DFT results

formula	space group	case	method	remark	axial hyperfine parameter b of copper-63 (A∥ = a_iso + 2b) [MHz]
alpha-quartz O2Si	#154	C_Si-Cu_i pair, charge 0, spin 1/2, about C2 symmetry, nucleus: Cu with 2 O at 1.78 Å and 1 C at 1.91 Å, part of the defect and with the most spin	DFT-HSE06	transition-metal guests' couplings missed their lab check; the orbital term is left out, and may be large	-247
B4 OZn	-	Cu_Zn-H_i pair, charge +1, spin 1/2, about Cs symmetry, nucleus: Cu with 3 O at 1.84 to 1.90 Å and 1 H at 1.99 Å, part of the defect and with the most spin	DFT-HSE06	transition-metal guests' couplings missed their lab check; the orbital term is left out, and may be large	-265
anatase TiO2	I41/amd	Cu on Ti's site, charge +1, spin 2, about Cs symmetry, nucleus: Cu with 6 O at 1.94 to 2.04 Å, part of the defect and with the most spin	r²SCAN on HSE06 geometries	transition-metal guests' couplings missed their lab check; a lower, rearranged state exists; the orbital term is left out, and may be large	-0.22